When a Ga atom (neighbours O at 1.88, 1.88, 1.92 and 2.03 Å; H at 1.69 Å; nearest metal Ga at 3.01 Å; 1.69 Å from the defect) at an O vacancy holding one H (charge -1; as H on metal; the missing O was bonded to 1 In, 1 Ga and 1 Zn; nearest metals Ga at 1.7 Å, Zn at 1.7 Å, In at 2.4 Å, Ga at 2.6 Å and In at 2.9 Å) in InGaZnO4 (amorphous) is calculated with LAK on r²SCAN geometries (remark: such values missed their lab check; a learned potential made the glass; it may ionize in a larger cell; metals trap two of the electrons, and in HSE06 such forms are almost never as stable as charge +1), the gallium-71 quadrupolar coupling C_Q is -11.3 MHz and the quadrupolar asymmetry is 0.86.
We ran RPBE//r²SCAN+rVV10 on the etch step (*Si)2(*SiCl)SiCl + Br2(g) → (*Si)2SiBrCl + *SiBrCl (Br2 breaking the Si-Si dimer bond) on (2×1)-reconstructed Si(100) surface with each dimer atom capped by a single Cl (supercell cross-section 1.18 nm²) (remark: r2SCAN+rVV10 missed its lab check on barriers; a lower path may exist) and found that its activation energy E_a with respect to the adsorbed reactant state is 1.42 eV and its E(TS) − E(separated reactants) is 1.55 eV.
When Si3Ge (P-4m2) with Sb on 1.56% of the Ge sites (1.9×10²⁰ cm⁻³) (ordered alloy, periodic array of neutral dopants, at the undoped r2SCAN lattice, no spin-orbit coupling) is calculated with LAK on r²SCAN geometries (remark: the same calculation in HSE06 missed its lab check), the calculated dopant-induced band-gap change ΔE_g between host-derived band edges is -0.031 eV.
When a H interstitial in ordered inverse spinel zinc orthostannate (No. 91) is calculated with DD-RSH-CAM + a hydrogenic model with r²SCAN's band mass (remark: a lower state may be missing; the host's gap may be too wide; this method missed its lab check), the (+1/0) level relative to the valence band maximum is 4.75 eV and the (+1/0) level's depth below the conduction band minimum is 0.03 eV.
We ran ωB97X-D3(BJ) on the homogeneous gas reaction in which Ta(CH3O)2(CH3)3 and Al(CH3)3 swap ligands to yield Ta(CH3O)(CH3)4 and Al(CH3O)(CH3)2 and found that its Ta-C distance (new bond, first product) is 2.17 angstrom, its Mayer bond order of the first product's new tantalum–carbon bond is 1.06, its q_Hirshfeld(Ta) in product 1 is 0.74 e, its Al-O distance (new bond, second product) is 1.70 angstrom, its Mayer bond order of the new Al-O bond in the second product is 1.14 and its Hirshfeld partial charge q(Al) in the second product is 0.62 e.
We ran r²SCAN on monoclinic P21/c Hf0.75Zr0.25O2 with 12.5% cation-site Gd doping and 3.12% of O sites vacant for charge compensation (zero external stress, random alloy modelled by one Hf21Zr7Gd4O62 SQS) (remark: not checked against measurements) and found that its relative energy with respect to the ferroelectric Pca2_1 phase is -28.4 meV per formula unit.
We ran HSE06 on r²SCAN geometries on a Ga atom (bonded to 4 O; 2.13 Å from the defect) at an O vacancy holding one H (charge +1; as H on metal; the missing O was bonded to 2 Ga and 1 Zn; nearest metals Ga at 1.6 Å, Zn at 1.9 Å, Ga at 2.1 Å, Zn at 3.4 Å and Zn at 3.7 Å) in amorphous oxide of Ga and Zn in the atomic ratio 2:1 (remark: such values missed their lab check; a learned potential made the glass) and found that its gallium-71 quadrupolar coupling C_Q is 21.2 MHz.
We ran LC-ωPBE-D3(BJ)/SMD//B3LYP-D4 on the conversion of HCl and Hf(OH)3(NH2) to NH3 and HfCl(OH)3 in an aqueous medium (non-ionized species at 1 mol·L⁻¹ in pure water, solvent not modeled explicitly) (remark: checked against only a few measurements) and found that its G(products) − G(reactants) at 25 °C is -112.1 kJ mol⁻¹.